Calculated properties

compound & symmetry & case & method & result & experiment \\
\hline
tetragonal ZnIn$_{2}$SnN$_{4}$ & P$\bar{4}$2m, no. 111 & - & DFT-r2SCAN & density 6.71 g/cm³; energy above competing phases 22 meV/atom; cohesive energy 3.66 eV/atom & - \\
tetragonal NaVN$_{2}$ & P4/nmm, no. 129 & - & DFT-r2SCAN & formation energy -0.91 eV per atom & - \\
orthorhombic WFeC & Pnma, no. 62 & - & DFT-r2SCAN & density 13.41 g/cm³; energy above competing phases 337 meV/atom; cohesive energy 6.53 eV/atom; states at Fermi level 0.40 per eV per atom & - \\
KPb3BiO5 & P4/nmm & - & r²SCAN+rVV10 & density 8.08 g/cm³; energy above competing phases 127 meV/atom; cohesive energy 3.96 eV/atom & - \\
orthorhombic Sr$_{2}$Ni$_{2}$O$_{3}$F$_{2}$ & Fmmm, no. 69 & transition: Néel & r²SCAN linear response, Monte Carlo & Néel temperature by linear response 357 K & - \\
cubic Ti$_{6}$AgAu & Pm$\bar{3}$, no. 200 & (110) face & DFT-r2SCAN & surface energy 2.29 J/m² & - \\
cubic AgNiF$_{3}$ & Pm$\bar{3}$m, no. 221 & - & DFT-PBE & formation energy -1.38 eV per atom & - \\
hexagonal CaLu$_{3}$Ni$_{2}$Ge$_{6}$ & P6/mmm, no. 191 & - & DFT-r2SCAN & magnetic moment 0.00 μB per atom & - \\
cubic Y$_{4}$Ir$_{7}$Ga$_{6}$ & Im$\bar{3}$m, no. 229 & - & DFT-PBE & shear modulus 69.6 GPa; Young's modulus 180 GPa & - \\
monoclinic IrSi$_{3}$P$_{3}$ & Cm, no. 8 & - & DFT-PBE & density 5.18 g/cm³; energy above competing phases -94 meV/atom; cohesive energy 4.97 eV/atom & - \\
tetragonal ZnFe$_{2}$O$_{4}$ & P4$_{1}$22, no. 91 & - & r²SCAN+U & density 5.38 g/cm³; energy above competing phases 17 meV/atom & ZnFe2O4 (franklinite, Fd-3m): density = 5.21 g/cm³ \\
monoclinic AgCoCl$_{4}$ & P2/m, no. 10 & - & r²SCAN+U & density 3.59 g/cm³; energy above competing phases 33 meV/atom & - \\
hexagonal Rb$_{3}$Sb & P6$_{3}$/mmc, no. 194 & - & DFT-HSE06 & formation energy -0.42 eV per atom & - \\
rutile-type CrO$_{2}$ & - & - & DFT-HSE06 & band gap by HSE06 0.00 eV & - \\
monoclinic NbOCl$_{2}$ & C2/m, no. 12 & - & r²SCAN+rVV10 & magnetic moment 0.00 μB per atom & - \\
monoclinic CsCu$_{2}$ClF$_{5}$ & Cc, no. 9 & - & DFT-r2SCAN & largest atomic moment 1.00 μB; magnetisation 0.00 T; lead of parallel spins over the best other order -49 meV per magnetic atom & - \\